Relaxed structures from a DFT study of CH2OH adsorbed on Ir(111) precovered with 7.8 CO per nm²

They can include metastable forms and reference structures, such as a clean host or a free molecule. Learned potentials proposed many of the starting structures, and made any amorphous part.

A slab (C9H3Ir96O9), relaxed in rev-vdW-DF2 with the first 64 atoms held:
117
Lattice="10.9144 0 0 -5.4572 9.4522 0 0 0 27.5" pbc="T T F"
Ir 1.364 0.788 6
Ir 4.093 0.788 6
Ir 6.822 0.788 6
Ir 9.55 0.788 6
Ir 0 3.151 6
Ir 2.729 3.151 6
Ir 5.457 3.151 6
Ir 8.186 3.151 6
Ir -1.364 5.514 6
Ir 1.364 5.514 6
Ir 4.093 5.514 6
Ir 6.822 5.514 6
Ir -2.729 7.877 6
Ir 0 7.877 6
Ir 2.729 7.877 6
Ir 5.457 7.877 6
Ir 0 0 8.228
Ir 2.729 0 8.228
Ir 5.457 0 8.228
Ir 8.186 0 8.228
Ir -1.364 2.363 8.228
Ir 1.364 2.363 8.228
Ir 4.093 2.363 8.228
Ir 6.822 2.363 8.228
Ir -2.729 4.726 8.228
Ir 0 4.726 8.228
Ir 2.729 4.726 8.228
Ir 5.457 4.726 8.228
Ir -4.093 7.089 8.228
Ir -1.364 7.089 8.228
Ir 1.364 7.089 8.228
Ir 4.093 7.089 8.228
Ir 0 1.575 10.456
Ir 2.729 1.575 10.456
Ir 5.457 1.575 10.456
Ir 8.186 1.575 10.456
Ir -1.364 3.938 10.456
Ir 1.364 3.938 10.456
Ir 4.093 3.938 10.456
Ir 6.822 3.938 10.456
Ir -2.729 6.301 10.456
Ir 0 6.301 10.456
Ir 2.729 6.301 10.456
Ir 5.457 6.301 10.456
Ir -4.093 8.665 10.456
Ir -1.364 8.665 10.456
Ir 1.364 8.665 10.456
Ir 4.093 8.665 10.456
Ir 1.364 0.788 12.684
Ir 4.093 0.788 12.684
Ir 6.822 0.788 12.684
Ir 9.55 0.788 12.684
Ir 0 3.151 12.684
Ir 2.729 3.151 12.684
Ir 5.457 3.151 12.684
Ir 8.186 3.151 12.684
Ir -1.364 5.514 12.684
Ir 1.364 5.514 12.684
Ir 4.093 5.514 12.684
Ir 6.822 5.514 12.684
Ir -2.729 7.877 12.684
Ir 0 7.877 12.684
Ir 2.729 7.877 12.684
Ir 5.457 7.877 12.684
Ir 0.001 0.003 14.941
Ir 2.712 0.013 14.903
Ir 5.483 0 14.873
Ir 1.36 2.348 14.91
Ir 4.1 2.353 14.878
Ir 6.848 2.368 14.902
Ir 9.547 2.361 14.946
Ir -0.006 4.711 14.887
Ir 2.722 4.727 14.883
Ir 5.468 4.728 14.875
Ir 8.185 4.707 14.944
Ir -1.373 7.074 14.884
Ir 1.381 7.096 14.908
Ir 4.077 7.094 14.911
Ir 6.816 7.084 14.886
Ir 2.739 9.441 14.949
Ir 5.465 1.575 17.021
Ir 1.38 3.942 17.031
Ir 4.093 3.931 17.017
Ir -0.006 6.302 17.028
Ir 5.455 6.283 17.031
Ir -1.337 8.658 17.008
Ir -4.054 8.649 17.079
Ir 8.171 1.577 17.241
Ir -2.723 6.369 17.172
Ir 0.044 1.588 17.282
Ir 2.796 1.579 17.294
Ir -1.338 3.99 17.286
Ir 6.775 3.967 17.286
Ir 2.727 6.236 17.292
Ir 1.317 8.648 17.302
Ir 4.128 8.622 17.265
C 0.195 1.611 19.115
C 3.175 1.618 19.093
C 8.075 1.586 19.088
C 6.375 4.015 19.087
C -1.238 4.273 19.105
C 2.658 5.857 19.101
C 4.203 8.432 19.101
C 0.956 8.532 19.107
C -2.933 6.915 19.193
O -3.759 8.139 19.248
H -1.965 7.128 19.667
H -3.257 8.844 19.706
H -3.481 6.162 19.77
O 3.436 1.603 20.226
O 8.022 1.591 20.243
O 6.109 4.065 20.214
O -1.193 4.479 20.244
O 2.603 5.589 20.225
O 0.701 8.437 20.234
O 0.31 1.615 20.268
O 4.235 8.304 20.25

A slab (C9H3Ir96O9), relaxed in rev-vdW-DF2 with the first 64 atoms held:
117
Lattice="10.9144 0 0 -5.4572 9.4522 0 0 0 27.5" pbc="T T F"
Ir 1.364 0.788 6
Ir 4.093 0.788 6
Ir 6.822 0.788 6
Ir 9.55 0.788 6
Ir 0 3.151 6
Ir 2.729 3.151 6
Ir 5.457 3.151 6
Ir 8.186 3.151 6
Ir -1.364 5.514 6
Ir 1.364 5.514 6
Ir 4.093 5.514 6
Ir 6.822 5.514 6
Ir -2.729 7.877 6
Ir 0 7.877 6
Ir 2.729 7.877 6
Ir 5.457 7.877 6
Ir 0 0 8.228
Ir 2.729 0 8.228
Ir 5.457 0 8.228
Ir 8.186 0 8.228
Ir -1.364 2.363 8.228
Ir 1.364 2.363 8.228
Ir 4.093 2.363 8.228
Ir 6.822 2.363 8.228
Ir -2.729 4.726 8.228
Ir 0 4.726 8.228
Ir 2.729 4.726 8.228
Ir 5.457 4.726 8.228
Ir -4.093 7.089 8.228
Ir -1.364 7.089 8.228
Ir 1.364 7.089 8.228
Ir 4.093 7.089 8.228
Ir 0 1.575 10.456
Ir 2.729 1.575 10.456
Ir 5.457 1.575 10.456
Ir 8.186 1.575 10.456
Ir -1.364 3.938 10.456
Ir 1.364 3.938 10.456
Ir 4.093 3.938 10.456
Ir 6.822 3.938 10.456
Ir -2.729 6.301 10.456
Ir 0 6.301 10.456
Ir 2.729 6.301 10.456
Ir 5.457 6.301 10.456
Ir -4.093 8.665 10.456
Ir -1.364 8.665 10.456
Ir 1.364 8.665 10.456
Ir 4.093 8.665 10.456
Ir 1.364 0.788 12.684
Ir 4.093 0.788 12.684
Ir 6.822 0.788 12.684
Ir 9.55 0.788 12.684
Ir 0 3.151 12.684
Ir 2.729 3.151 12.684
Ir 5.457 3.151 12.684
Ir 8.186 3.151 12.684
Ir -1.364 5.514 12.684
Ir 1.364 5.514 12.684
Ir 4.093 5.514 12.684
Ir 6.822 5.514 12.684
Ir -2.729 7.877 12.684
Ir 0 7.877 12.684
Ir 2.729 7.877 12.684
Ir 5.457 7.877 12.684
Ir 2.756 0.006 14.902
Ir 6.812 2.348 14.885
Ir 1.377 2.362 14.885
Ir 9.542 2.366 14.878
Ir -2.711 4.733 14.897
Ir -0.007 4.722 14.947
Ir 2.718 4.722 14.903
Ir 5.459 4.717 14.874
Ir -4.067 7.088 14.88
Ir 1.351 7.095 14.91
Ir 4.084 7.104 14.887
Ir -0.002 9.449 14.944
Ir 2.723 9.438 14.911
Ir 5.459 9.44 14.873
Ir 4.098 2.362 14.958
Ir -1.354 7.083 14.957
Ir -0.007 1.548 17.006
Ir 8.203 1.573 17.031
Ir 6.831 3.937 17.02
Ir 2.751 6.308 17.033
Ir 5.467 6.308 17.018
Ir -4.09 8.674 17.024
Ir 1.383 3.905 17.097
Ir 2.67 1.599 17.18
Ir 5.489 1.613 17.284
Ir -1.373 3.875 17.288
Ir 4.117 3.994 17.265
Ir -2.782 6.291 17.293
Ir 0.03 6.277 17.27
Ir -1.394 8.682 17.253
Ir 1.413 8.661 17.267
Ir 4.156 8.654 17.303
C 5.713 1.828 19.102
C -1.475 3.495 19.08
C 4.2 4.439 19.061
C 0.14 6.08 19.098
C -3.101 6.183 19.11
C 1.562 8.642 19.107
C 4.525 8.683 19.11
C -1.551 8.775 19.09
C 2.262 1.997 19.203
O 1.648 3.335 19.285
H 1.566 1.264 19.637
H 3.18 2.041 19.801
H 0.812 3.283 19.791
O 5.852 1.991 20.241
O -1.475 3.221 20.212
O 4.269 4.73 20.179
O 0.2 5.91 20.243
O -3.309 6.101 20.246
O 4.802 8.714 20.234
O -1.653 8.843 20.241
O 1.66 8.634 20.259

A slab (C9H3Ir96O9), relaxed in rev-vdW-DF2 with the first 64 atoms held:
117
Lattice="10.9144 0 0 -5.4572 9.4522 0 0 0 27.5" pbc="T T F"
Ir 1.364 0.788 6
Ir 4.093 0.788 6
Ir 6.822 0.788 6
Ir 9.55 0.788 6
Ir 0 3.151 6
Ir 2.729 3.151 6
Ir 5.457 3.151 6
Ir 8.186 3.151 6
Ir -1.364 5.514 6
Ir 1.364 5.514 6
Ir 4.093 5.514 6
Ir 6.822 5.514 6
Ir -2.729 7.877 6
Ir 0 7.877 6
Ir 2.729 7.877 6
Ir 5.457 7.877 6
Ir 0 0 8.228
Ir 2.729 0 8.228
Ir 5.457 0 8.228
Ir 8.186 0 8.228
Ir -1.364 2.363 8.228
Ir 1.364 2.363 8.228
Ir 4.093 2.363 8.228
Ir 6.822 2.363 8.228
Ir -2.729 4.726 8.228
Ir 0 4.726 8.228
Ir 2.729 4.726 8.228
Ir 5.457 4.726 8.228
Ir -4.093 7.089 8.228
Ir -1.364 7.089 8.228
Ir 1.364 7.089 8.228
Ir 4.093 7.089 8.228
Ir 0 1.575 10.456
Ir 2.729 1.575 10.456
Ir 5.457 1.575 10.456
Ir 8.186 1.575 10.456
Ir -1.364 3.938 10.456
Ir 1.364 3.938 10.456
Ir 4.093 3.938 10.456
Ir 6.822 3.938 10.456
Ir -2.729 6.301 10.456
Ir 0 6.301 10.456
Ir 2.729 6.301 10.456
Ir 5.457 6.301 10.456
Ir -4.093 8.665 10.456
Ir -1.364 8.665 10.456
Ir 1.364 8.665 10.456
Ir 4.093 8.665 10.456
Ir 1.364 0.788 12.684
Ir 4.093 0.788 12.684
Ir 6.822 0.788 12.684
Ir 9.55 0.788 12.684
Ir 0 3.151 12.684
Ir 2.729 3.151 12.684
Ir 5.457 3.151 12.684
Ir 8.186 3.151 12.684
Ir -1.364 5.514 12.684
Ir 1.364 5.514 12.684
Ir 4.093 5.514 12.684
Ir 6.822 5.514 12.684
Ir -2.729 7.877 12.684
Ir 0 7.877 12.684
Ir 2.729 7.877 12.684
Ir 5.457 7.877 12.684
Ir 2.734 0.014 14.903
Ir 5.48 0.013 14.892
Ir 1.359 2.354 14.883
Ir 4.1 2.351 14.898
Ir 6.835 2.361 14.946
Ir 9.536 2.368 14.911
Ir -0.007 4.724 14.879
Ir 2.737 4.727 14.884
Ir 5.467 4.715 14.88
Ir 8.189 4.709 14.942
Ir -1.366 7.083 14.89
Ir 1.387 7.096 14.904
Ir 4.082 7.097 14.912
Ir 6.82 7.077 14.88
Ir 2.725 9.444 14.95
Ir 5.457 9.442 14.918
Ir 0.01 1.58 17.038
Ir 1.37 3.94 17.026
Ir 4.089 3.936 17.024
Ir 0.007 6.297 17.026
Ir 5.468 6.29 17.031
Ir -1.339 8.661 17.013
Ir -4.062 8.649 17.078
Ir 8.221 1.578 17.242
Ir -2.703 6.369 17.17
Ir 2.687 1.589 17.291
Ir 5.427 1.58 17.266
Ir -1.308 3.972 17.297
Ir 6.803 3.987 17.27
Ir 2.746 6.237 17.283
Ir 1.347 8.627 17.281
Ir 4.153 8.641 17.289
C 5.254 1.548 19.102
C 8.291 1.622 19.09
C 2.322 1.654 19.087
C -1.04 4.173 19.11
C 6.573 4.183 19.09
C 2.792 5.842 19.091
C 1.136 8.382 19.097
C 4.309 8.536 19.123
C -2.781 6.981 19.179
O -3.766 8.073 19.247
H -1.812 7.361 19.538
H -3.139 6.19 19.846
H -3.443 8.79 19.83
O 2.049 1.629 20.218
O 8.321 1.655 20.245
O -0.873 4.343 20.243
O 6.424 4.318 20.232
O 2.832 5.562 20.213
O 0.993 8.201 20.232
O 5.133 1.524 20.253
O 4.395 8.457 20.274

A slab (C8Ir96O8), relaxed in rev-vdW-DF2 with the first 64 atoms held:
112
Lattice="10.9144 0 0 -5.4572 9.4522 0 0 0 27.5" pbc="T T F"
Ir 1.364 0.788 6
Ir 4.093 0.788 6
Ir 6.822 0.788 6
Ir 9.55 0.788 6
Ir 0 3.151 6
Ir 2.729 3.151 6
Ir 5.457 3.151 6
Ir 8.186 3.151 6
Ir -1.364 5.514 6
Ir 1.364 5.514 6
Ir 4.093 5.514 6
Ir 6.822 5.514 6
Ir -2.729 7.877 6
Ir 0 7.877 6
Ir 2.729 7.877 6
Ir 5.457 7.877 6
Ir 0 0 8.228
Ir 2.729 0 8.228
Ir 5.457 0 8.228
Ir 8.186 0 8.228
Ir -1.364 2.363 8.228
Ir 1.364 2.363 8.228
Ir 4.093 2.363 8.228
Ir 6.822 2.363 8.228
Ir -2.729 4.726 8.228
Ir 0 4.726 8.228
Ir 2.729 4.726 8.228
Ir 5.457 4.726 8.228
Ir -4.093 7.089 8.228
Ir -1.364 7.089 8.228
Ir 1.364 7.089 8.228
Ir 4.093 7.089 8.228
Ir 0 1.575 10.456
Ir 2.729 1.575 10.456
Ir 5.457 1.575 10.456
Ir 8.186 1.575 10.456
Ir -1.364 3.938 10.456
Ir 1.364 3.938 10.456
Ir 4.093 3.938 10.456
Ir 6.822 3.938 10.456
Ir -2.729 6.301 10.456
Ir 0 6.301 10.456
Ir 2.729 6.301 10.456
Ir 5.457 6.301 10.456
Ir -4.093 8.665 10.456
Ir -1.364 8.665 10.456
Ir 1.364 8.665 10.456
Ir 4.093 8.665 10.456
Ir 1.364 0.788 12.684
Ir 4.093 0.788 12.684
Ir 6.822 0.788 12.684
Ir 9.55 0.788 12.684
Ir 0 3.151 12.684
Ir 2.729 3.151 12.684
Ir 5.457 3.151 12.684
Ir 8.186 3.151 12.684
Ir -1.364 5.514 12.684
Ir 1.364 5.514 12.684
Ir 4.093 5.514 12.684
Ir 6.822 5.514 12.684
Ir -2.729 7.877 12.684
Ir 0 7.877 12.684
Ir 2.729 7.877 12.684
Ir 5.457 7.877 12.684
Ir 2.722 0.023 14.896
Ir 5.482 0.004 14.886
Ir 10.902 0.014 14.913
Ir 1.362 2.349 14.912
Ir 4.101 2.355 14.887
Ir 6.844 2.367 14.912
Ir 0.001 4.705 14.891
Ir 2.726 4.726 14.887
Ir 5.462 4.723 14.883
Ir 8.185 4.695 14.912
Ir -1.354 7.083 14.873
Ir 1.388 7.097 14.912
Ir 4.074 7.095 14.913
Ir 6.814 7.092 14.879
Ir 9.546 2.362 14.951
Ir 2.74 9.442 14.956
Ir 5.461 1.574 17.032
Ir 1.385 3.937 17.035
Ir 4.096 3.925 17.026
Ir -2.724 6.334 17.037
Ir -0.018 6.306 17.028
Ir 5.489 6.302 17.038
Ir -4.054 8.634 17.044
Ir -1.374 8.632 17.041
Ir 8.168 1.577 17.247
Ir 0.049 1.577 17.27
Ir 2.791 1.56 17.298
Ir -1.337 3.996 17.295
Ir 6.781 3.976 17.3
Ir 2.732 6.238 17.285
Ir 1.31 8.645 17.303
Ir 4.138 8.625 17.265
C 0.191 1.644 19.111
C 3.149 1.559 19.112
C 8.071 1.602 19.095
C 6.492 4.178 19.115
C -1.239 4.331 19.112
C 2.686 5.87 19.098
C 4.311 8.429 19.096
C 1.006 8.53 19.122
O 3.411 1.556 20.238
O 8.015 1.62 20.249
O 6.296 4.326 20.244
O -1.182 4.558 20.244
O 2.648 5.613 20.225
O 4.413 8.296 20.24
O 0.282 1.704 20.261
O 0.807 8.44 20.258
